Calculated properties

## single molybdenum adatom at a close-packed step of V(110)
PBEsol results
remark: the adatom is metastable, as it's lower once it enters or rearranges the surface
distance to the nearest V atom (at the step's foot): 2.29 Å
Bader charge (at the step's foot): -0.64 e
magnitude of its Hirshfeld spin moment (at the step's foot): 0.00 μB